[HISS] KAg2VO4(100) surface [I-42m, tetragonal], slab thickness = 5.8 Å: ionization potential = 6.36 eV
[DFT (PBEsol)] Mo4S5Se2Te, v_Se^× center (site 2 of 2) in a sheet, periodic cell with 36 atoms (remark: doubtful): ionization potential = 5.32 eV
[rev-vdW-DF2] CsBH4(110) surface [F-43m, cubic], slab thickness = 12.8 Å: ionization potential = 6.31 eV
[HSE06 hybrid DFT] Ga3AlBAs5(100) surface [Imm2, orthorhombic], slab thickness = 3.8 Å: ionization potential = 5.53 eV
[vdW-DF-cx] Cd3S2Te [P3m1], (11-20) surface, 10.7 Å film: ionization potential = 5.42 eV
[DFT (PBEsol)] ordered In0.2Ga0.8Sb(100) surface [Imm2, orthorhombic], slab thickness = 4.4 Å: ionization potential = 4.86 eV
[HSE06 hybrid DFT] CeO2, (111)-oriented film, thickness ~9 Å, S replacing the outermost O atoms: ionization potential = 8.31 eV
[r2SCAN+D3(BJ)] SnO2, ultrathin sheet: ionization potential = 8.73 eV
[BLYP] orthorhombic inverse perovskite Sr3SiO(001) surface, slab thickness = 14.1 Å: ionization potential = 1.67 eV
[DFT-LDA] LaZnSi(100) surface [I-4m2, tetragonal], slab thickness = 8.5 Å (remark: doubtful: the k-points may have missed a band edge, or a crossing of bands): ionization potential = 3.54 eV
[rev-vdW-DF2] tetragonal scheelite LuNbO4(001) surface, slab thickness = 10.7 Å: ionization potential = 7.53 eV
[rev-vdW-DF2] Hf3S2Se2Te2 [C2, monoclinic], ultrathin sheet, number of layers: 2: ionization potential = 5.41 eV